Calculations on one CO molecule in Si28B6P4O75 glass (a borophosphosilicate with Si, B and P in the atomic proportions 14:3:2) (one cell's bottleneck, ring composition 7 Si, 1 B, 2 P, 10 O, center 2.2 Å from the nearest unperturbed host atom, shortest guest–host distance 2.55 Å (C–O)) with rev-vdW-DF2 on r2SCAN+rVV10 geometries (remark: not checked against measurements; the glass is a bond-switching model) yield an activation energy of permeability (peak of the lowest-barrier path across the glass, gas-phase reference) of 1.45 eV and an overall diffusion barrier along the optimal minimum-energy path (MEP) through the glass, referenced to the lowest-energy site of 1.67 eV. Calculations on one CO molecule in amorphous Si4O5N2 (at one cell's bottleneck, in a ring of 7 Si, 1 N and 6 O atoms, centred 2 Å from the nearest atom of the undisturbed glass, closest contact C to N 2.20 Å) with PBE0-D3(BJ) on r2SCAN+rVV10 geometries (remark: not checked against measurements; a learned potential made the glass; for the intact gas, which may also react with the glass) yield an activation energy of permeability (peak of the lowest-barrier path across the glass, gas-phase reference) of 2.42 eV and an overall diffusion barrier along the optimal minimum-energy path (MEP) through the glass, referenced to the lowest-energy site of 2.58 eV. Calculations on one H2 molecule in amorphous TiSi2O6 (at one cell's bottleneck, in a ring of 2 Ti, 4 Si and 6 O atoms, centred 1.94 Å from the nearest atom of the undisturbed glass, closest contact H to O 2.26 Å) with r2SCAN on r2SCAN+rVV10 geometries (remark: not checked against measurements; a learned potential made the glass) yield an activation energy of permeability (peak of the lowest-barrier path across the glass, gas-phase reference) of 0.43 eV. With rev-vdW-DF2 on r2SCAN+rVV10 geometries, we obtain for one CO2 molecule in organosilicate glass (SiCOH) with two methyl groups to three Si (modelled as Si27C18O45H54) (at one cell's bottleneck, centred 2.02 Å from the nearest atom of the undisturbed glass, closest contact O to H 2.14 Å) (remark: not checked against measurements; the glass is a bond-switching model) an activation energy of permeability (peak of the lowest-barrier path across the glass, gas-phase reference) of 0.43 eV and an overall diffusion barrier along the optimal minimum-energy path (MEP) through the glass, referenced to the lowest-energy site of 0.66 eV. With r2SCAN+rVV10, we obtain for one H2 molecule in a-TiO2 (at one cell's limiting aperture, a ring window of 5 Ti and 5 O atoms, centered 1.64 Å from the closest atom of the undeformed glass, nearest contact H–O 1.85 Å) (remark: not checked against measurements; a learned potential made the glass; for the intact gas, which may also react with the glass; a lower path may be missing) an activation energy of permeability (peak of the lowest-barrier path across the glass, gas-phase reference) of 1.72 eV, an overall diffusion barrier along the optimal minimum-energy path (MEP) through the glass, referenced to the lowest-energy site of 1.71 eV and a ZPE correction to the activation energy of permeation of 0.20 eV. Calculations on one CO2 molecule in Si40O40N18C10H14 model of amorphous SiOCN with 11 at.% hydrogen (at one cell's bottleneck, in a ring of 11 Si, 1 C, 3 N and 7 O atoms, centred 2.17 Å from the nearest atom of the undisturbed glass, closest contact C to H 2.32 Å) with rev-vdW-DF2 on r2SCAN+rVV10 geometries (remark: not checked against measurements; the glass is a bond-switching model; for the intact gas, which may also react with the glass) yield an activation energy of permeability (peak of the lowest-barrier path across the glass, gas-phase reference) of 0.14 eV and an overall diffusion barrier along the optimal minimum-energy path (MEP) through the glass, referenced to the lowest-energy site of 0.58 eV. With rev-vdW-DF2 on r2SCAN+rVV10 geometries, we obtain for one H2 molecule in amorphous Ga2O3 (at one cell's bottleneck, in a ring of 5 Ga and 5 O atoms, centred 1.58 Å from the nearest atom of the undisturbed glass, closest contact H to O 1.95 Å) (remark: not checked against measurements; a learned potential made the glass; bonds of the glass change; for the intact gas, which may also react with the glass) an activation energy of permeability (peak of the lowest-barrier path across the glass, gas-phase reference) of 2.01 eV and an overall diffusion barrier along the optimal minimum-energy path (MEP) through the glass, referenced to the lowest-energy site of 2.08 eV. Calculations on one Ne atom in densified vitreous SiO2 (at one cell's limiting aperture, a ring window of 7 Si and 7 O atoms, centered 2.06 Å from the closest atom of the undeformed glass, nearest contact Ne–O 2.30 Å) with rev-vdW-DF2 on r2SCAN+rVV10 geometries (remark: not checked against measurements; the glass is a bond-switching model) yield an activation energy of permeability (peak of the lowest-barrier path across the glass, gas-phase reference) of 1.04 eV and an overall diffusion barrier along the optimal minimum-energy path (MEP) through the glass, referenced to the lowest-energy site of 1.08 eV. Calculations on one CO molecule in a-Si:H with 10 at.% H (H12Si108 model) (one cell's permeation bottleneck, inside a ring of 11 Si, center 1.27 Å from the nearest original glass atom position, tightest contact 2.22 Å from C to H) with rev-vdW-DF2 on r2SCAN+rVV10 geometries (remark: not checked against measurements; a learned potential made the glass; for the intact gas, which may also react with the glass; the gas is partly an ion, which semilocal DFT favours) yield an activation energy of permeability (peak of the lowest-barrier path across the glass, gas-phase reference) of 2.06 eV and an overall diffusion barrier along the optimal minimum-energy path (MEP) through the glass, referenced to the lowest-energy site of 1.92 eV. With r2SCAN on r2SCAN+rVV10 geometries, we obtain for one Ar atom in borosilicate glass with four B to 15 Si (modelled as Si30B8O72) (at one cell's bottleneck, in a ring of 8 Si and 8 O atoms, centred 2.04 Å from the nearest atom of the undisturbed glass, closest contact Ar to O 2.73 Å) (remark: not checked against measurements; the glass is a bond-switching model) an activation energy of permeability (peak of the lowest-barrier path across the glass, gas-phase reference) of 1.11 eV and an overall diffusion barrier along the optimal minimum-energy path (MEP) through the glass, referenced to the lowest-energy site of 1.19 eV. With r2SCAN+rVV10, we obtain for one He atom in a-ZrSiO4 (closest guest–host pair He···O at 2.15 Å, in one cell's bottleneck, bounded by a ring of 3 Zr, 2 Si and 5 O and centred 1.99 Å from the nearest atom of the glass without the guest) (remark: this method missed its lab check on average over such films; a learned potential made the glass) an activation energy of permeability (peak of the lowest-barrier path across the glass, gas-phase reference) of 0.64 eV, an overall diffusion barrier along the optimal minimum-energy path (MEP) through the glass, referenced to the lowest-energy site of 0.68 eV and a ZPE correction to the activation energy of permeation of 0.06 eV. With r2SCAN+rVV10, we obtain for one He atom in a-InGaZnO4 (one cell's bottleneck, ring composition 1 Ga, 2 In, 1 Zn, 4 O, center 1.52 Å from the nearest unperturbed host atom, shortest guest–host distance 2.07 Å (He–O)) (remark: not checked against measurements; a learned potential made the glass) an activation energy of permeability (peak of the lowest-barrier path across the glass, gas-phase reference) of 1.58 eV, an overall diffusion barrier along the optimal minimum-energy path (MEP) through the glass, referenced to the lowest-energy site of 1.24 eV and a ZPE correction to the activation energy of permeation of 0.08 eV. With rev-vdW-DF2 on r2SCAN+rVV10 geometries, we obtain for one NH3 molecule in sp²-hybridized amorphous BN (in one cell's bottleneck window, ringed by 8 boron and 8 nitrogen atoms, centered 1.71 Å from the nearest atom of the unperturbed matrix, closest approach 1.95 Å between hydrogen and boron) (remark: not checked against measurements; the glass is a bond-switching model; for the intact gas, which may also react with the glass; a lower path may be missing) an activation energy of permeability (peak of the lowest-barrier path across the glass, gas-phase reference) of 2.34 eV and an overall diffusion barrier along the optimal minimum-energy path (MEP) through the glass, referenced to the lowest-energy site of 5.12 eV. Calculations on one Ar atom in amorphous Al2SiO5 (at one cell's bottleneck, in a ring of 4 Al, 2 Si and 6 O atoms, centred 1.58 Å from the nearest atom of the undisturbed glass, closest contact Ar to O 2.51 Å) with PBE0-D3(BJ) on r2SCAN+rVV10 geometries (remark: not checked against measurements; a learned potential made the glass; bonds of the glass change) yield an activation energy of permeability (peak of the lowest-barrier path across the glass, gas-phase reference) of 3.77 eV and an overall diffusion barrier along the optimal minimum-energy path (MEP) through the glass, referenced to the lowest-energy site of 3.58 eV. With rev-vdW-DF2 on r2SCAN+rVV10 geometries, we obtain for one HF molecule in C96H54 model of a-C:H at 36 at% H (one cell's permeation bottleneck, inside a ring of 17 C, center 1.6 Å from the nearest original glass atom position, tightest contact 1.91 Å from F to H) (remark: not checked against measurements; the glass is a bond-switching model) an activation energy of permeability (peak of the lowest-barrier path across the glass, gas-phase reference) of 0.75 eV and an overall diffusion barrier along the optimal minimum-energy path (MEP) through the glass, referenced to the lowest-energy site of 1.25 eV. Calculations on one H2O molecule in a-HfAl2O5 (at the bottleneck in one periodic cell, closest contact 1.30 Å between H of the gas and O of the glass, opening centred 1.73 Å from the nearest atom of the undisturbed structure) with rev-vdW-DF2 on r2SCAN+rVV10 geometries (remark: not checked against measurements; a learned potential made the glass; for the intact gas, which may also react with the glass) yield an activation energy of permeability (peak of the lowest-barrier path across the glass, gas-phase reference) of 1.52 eV.